Calculated properties

Within DFT-r2SCAN, orthorhombic TaTiTbN₄ (Pnma) is found to have an average volume per atom of 11.5 Å^3/atom.